DFT results

According to r²SCAN, MgHg₄Te₅ (110) (#82) has a surface energy σ of 0.24 J/m^2.

At the r²SCAN level, Mg₈Cd₈OTe₃Se₁₂ (20-3) (#5) shows a surface energy σ of 0.41 J/m^2.

According to r2SCAN+rVV10, ZrPtCu₄ (210) (#216) has a surface energy σ of 2.43 J/m^2.

At the r²SCAN level, the (001) surface of Cu2BeSnS4 (I-42m) shows a surface energy σ of 0.52 J/m^2.